First-principles data

Q: What does HISS give for the (100) face of Ir4CuGa3 (I4/mmm) (4.2 Å thick)?
A: The calculated band gap is 0.00 eV.

Q: What does DFT (PBEsol) give for Ni substituting for Co (site 2 of 2) in MoCo6Al (P-6m2) (1 in 18)?
A: The substitution energy is -0.19 eV.

Q: What does MS2 give for Ti3Fe2Cu (P4/mmm)?
A: The density of states within about 0.4 eV of the Fermi level is 0.622 states/eV per atom.

Task: estimate the r2SCAN+rVV10 result for Ca2Ni2OF11 (P1) (pair in the middle configuration) (remark: doubtful).
Answer: net spin moment of the cell 2 μB, largest spin moment on one atom 0.866 μB and interaction energy of the pair (negative for attraction) -2.448 eV

Task: estimate the DFT-LDA result for the (110) surface of Mg3Zn2Sn (P4/mmm) (9.4 Å film).
Answer: density of states within about 0.2 eV of the Fermi level 0.385 states/eV per atom

Task: estimate the DFT-LDA result for the (010) face of AgZnGaS3 (Cm) (5.7 Å thick).
Answer: calculated band gap 1.81 eV

Q: What does PET-OMat-S (machine-learned potential) give for Rh3Ga (Pmmn)?
A: The volume is 14.2 Å³/atom.

Task: estimate the r2SCAN+SOC result for the (110) face of HfTi4C5 (C2/m) (8.8 Å thick) (remark: doubtful: it includes the strain energy of another functional's geometry).
Answer: surface energy 3.71 J/m2

Q: What does r2SCAN meta-GGA give for K substituting for Rb in RbCuO2 (C2/c) (1 in 8)?
A: The substitution energy is -0.03 eV.

Task: estimate the r2SCAN meta-GGA result for Ti10Ge7 (P-31m).
Answer: density of states within about 0.4 eV of the Fermi level 0.688 states/eV per atom

Q: What does DFT-LDA give for the (010) face of Sn3GeO8 (Immm) (9.9 Å thick) (remark: doubtful: it includes the strain energy of another functional's geometry)?
A: The surface energy is 1.48 J/m2.

Task: estimate the DFT (PBEsol) result for the (11-20) face of SrZnBiH (P3m1) (11.2 Å thick).
Answer: surface energy 0.62 J/m2

Task: estimate the DFT (PBEsol) result for Zr4ZnO2 (P21/m).
Answer: density of states within about 0.4 eV of the Fermi level 0.469 states/eV per atom

Q: What does r2SCAN meta-GGA give for TaZn3 (P4/mmm)?
A: The lattice constant a is 2.862 Å and the lattice constant c is 7.207 Å.

Task: estimate the r2SCAN+rVV10 result for Y2Ga2I5Cl3 (P1).
Answer: bulk modulus 11 GPa

Task: estimate the PET-OMat-S (machine-learned potential) result for RhAu4 (I4/m).
Answer: elastic constant C44 36.85 GPa, Poisson's ratio (Hill average) 0.416, longitudinal speed of sound in a polycrystal 3.302 km/s, transverse speed of sound in a polycrystal 1.251 km/s and elastic Debye temperature 164.0 K